DFT results

α-quartz SiO2 in P3221, (0001) surface, 9.1 Å film; LDA (remark: doubtful: it includes the strain energy of another functional's geometry); γ_surf 2.55 J m⁻²; vs measured: SiO2 (quartz, P3121): mean surface energy = 0.78 J/m² (powder)
(112̄0) Se₂SnSr surface in R3̄m, t_film = 6.6 Å; PBE; γ_surf 0.59 J m⁻²
L10 NiFe in P4/mmm, (110) surface, 3.5 Å film; PBEsol; γ_surf 2.68 J m⁻²
wurtzite InSb in P63mc, (11-20) surface, 4.6 Å film; PBEsol; γ_surf 0.36 J m⁻²
(100) copper silver sulfide surface in Cmcm, t_film = 5.9 Å; vdW-DF-C09 (remark: doubtful: it includes the strain energy of another functional's geometry); γ_surf 0.65 J m⁻²
(110) zinc-blende gallium(III) antimonide surface, t_film = 10.7 Å; PBE+D3(BJ) (remark: doubtful: it includes the strain energy of another functional's geometry); γ_surf 0.70 J m⁻²
LaCu2Si2 in I4/mmm, (100) surface, 8.2 Å film; PBEsol; γ_surf 1.64 J m⁻²
(110) Si₄TiZr surface in F222, t_film = 4.3 Å; RPBE (remark: doubtful: it includes the strain energy of another functional's geometry); γ_surf 1.57 J m⁻²
(0001) alpha-hafnium metal surface, t_film = 17.7 Å; PET-OMat-S (machine-learned potential); γ_surf 1.84 J m⁻²
(112̄0) CGeSi₂ surface in P3m1, t_film = 8.5 Å; PBEsol; γ_surf 0.37 J m⁻²
(111) niobium-three-tin surface in Pm3̄m, t_film = 9.6 Å; PBE+rVV10L (remark: doubtful: it includes the strain energy of another functional's geometry); γ_surf 1.86 J m⁻²
(110) Mo₄W surface in I4/m, t_film = 4.9 Å; EAM (force field); γ_surf 2.48 J m⁻²
(010) GeSiW surface in Pmmn, t_film = 12.1 Å; r2SCAN (remark: doubtful: it includes the strain energy of another functional's geometry); γ_surf 2.08 J m⁻²
CoNiSi2 in Pmn21, (010) surface, 10.3 Å film; WC; γ_surf 2.98 J m⁻²
(110) elpasolite CoF₆NaRb₂ surface, t_film = 6.1 Å; PBE; γ_surf 0.35 J m⁻²
(010) beta-platinous iodide surface, t_film = 8.5 Å; PET-OMAD-S (machine-learned potential); γ_surf 0.34 J m⁻²